formula  symmetry  system  functional  remark  result
ordered MoGe0.75Si1.25  P4mm  Nb on the Mo site (site 4 of 4), 1 in 16  PET-OMat-S (machine-learned potential)  -  substitution energy E_sub -0.15 eV
K2OsBr6  C2/m  -  optPBE-vdW  -  net spin moment 0.22 μ_B/atom
TaNb2Mo2Si10  Fmmm  -  r2SCAN-L  -  DOS within ~0.4 eV of E_F 0.279 states/eV per atom
BaAl  R-3m  Si on the Al site, 1 in 14  PET-OMAD-S (machine-learned potential)  -  substitution energy E_sub -0.53 eV
Cd4AsSe2I  I-42m  Cl on the Se site, 1 in 8  r²SCAN  -  substitution energy E_sub 0.46 eV
RuO2  Pa-3  Gd on the Ru site, 1 in 8  HSE  -  M_tot per cell 3.999 Bohr magnetons; largest on-site spin moment 6.892 Bohr magnetons
MnZrS3  P2_1/m  -  r²SCAN  -  net spin moment 1.00 μ_B/atom
Be3HgTe2S2  Cmm2  -  r²SCAN  -  incompressibility 65 GPa
Zr3Ta5C8  C2/m  neutral vacancy on the Ta sublattice (site 3 of 3), 48-atom cell, from the pure elements  r2SCAN+SOC  doubtful: it includes the strain energy of another functional's geometry  ΔE_f 7.15 eV
Cs2ZnSnTe4  I-42m  -  PET-OMat-S (machine-learned potential)  -  shear modulus (VRH average) 7.66 GPa; Young's modulus E in the Hill approximation 19.33 GPa; C11 23.06 GPa; C12 8.79 GPa; C13 4.12 GPa; C33 44.44 GPa
Mo12PtGe3  Pmmm  -  r²SCAN  -  lattice parameter a 4.943 Å; lattice parameter b 4.949 Å; c-axis lattice parameter 9.908 Å
ordered Ga0.6Al0.4P  C2  Sn on the P site (site 3 of 3), 1 in 15  GGA-PBEsol  -  substitution energy E_sub 2.44 eV
ZrSn4S10  -  P on the S site (site 2 of 5) in a sheet, 1 in 20  GGA-PBEsol  doubtful  substitution energy E_sub 2.29 eV
Mn2Ag2AsS6  C2/m  (110) surface, 5.1 Å film  GGA-PBEsol  not the ground state  average nearest-neighbour interatomic distance 2.297 Å; z_max − z_min of the slab's atomic positions 3.462 Å; shortest interatomic distance 2.217 Å
MnPtPd2  P4/mmm  neutral vacancy on the Pt sublattice, 32-atom cell  GGA-PBEsol  -  avg. 1NN radial relaxation around the defect (+ outward, − inward) -0.033 Å; maximum atomic displacement in the host lattice 0.040 Å
Ge5Sn2C  Cmm2  -  GGA-PBEsol  -  volume per atom 22.3 A^3/atom
Ta2RuCoSi2  R-3m  neutral vacancy on the Si sublattice, 24-atom cell  r²SCAN  -  avg. 1NN radial relaxation around the defect (+ outward, − inward) -0.027 Å; maximum atomic displacement in the host lattice 0.366 Å
ZrIr2Cu  P4/mmm  -  mBEEF  -  E_form -0.57 eV/atom
Zr6MnPb2  P-62m  -  r²SCAN  -  DOS within ~0.4 eV of E_F 0.978 states/eV per atom; shear modulus (VRH average) 22.18 GPa; Young's modulus E in the Hill approximation 62.14 GPa; C11 118.5 GPa; C12 105.1 GPa; C13 90.04 GPa
RbHS  R3m  (11-20) facet, 12.9 Å film  HSE12s  doubtful: it includes the strain energy of another functional's geometry  γ_surf 0.19 J/m^2
Be12Au  I4/mmm  -  r2SCAN+D3(BJ)  -  DOS within ~0.4 eV of E_F 0.220 states/eV per atom
TlSe-type InGaSe2  I4/mcm  -  MN12-SX  -  DOS within ~0.4 eV of E_F 0.118 states/eV per atom
Ba2ZnSn  P2_1/m  (010) facet, 14.4 Å film  HSE  -  EA 2.47 eV
Pt4Ni4Ga  -  (100)-oriented film, about 8 Å thick (on the ordered crystal's own axes), with Au for the outermost Ni  DFT-LDA  -  DOS within ~0.2 eV of E_F 0.986 states/eV per atom
SrSc4Ni5  P4/mmm  -  r²SCAN  -  calculated energy gap 0.00 eV
YCo2P2  P-3m1  -  HSE  -  DOS within ~0.4 eV of E_F 0.438 states/eV per atom
TiNiSi-type MnCoGe  -  (001) facet, 3.5 Å film  HSE  doubtful: it includes the strain energy of another functional's geometry  γ_surf 1.18 J/m^2
LaCoGeN  P4/nmm  neutral O interstitial, 32-atom cell, from the pure elements  GGA-PBEsol  -  ΔE_f -2.05 eV
Pt3CuAl2  P4/mmm  neutral Cu on the Al site, 24-atom cell  GGA-PBEsol  -  DOS within ~0.4 eV of E_F 0.276 states/eV per atom
BaRuO4F  C2/m  Co on the Ru site, 1 in 4  PBEsol+DMFT  -  largest lasting magnetic moment of any d shell in the paramagnetic regime 0.892 Bohr magnetons; maximum instantaneous local moment of a d shell 1.763 Bohr magnetons
pyrite-type GeN2  Pa-3  Br substituting for Ge, 1 in 8  r²SCAN  -  substitution energy E_sub 8.39 eV
ordered Hf0.6Zr0.4S0.8Se1.2  Cm  -  r2SCAN+D3(BJ)+SOC  doubtful  electron band mass 0.54 m0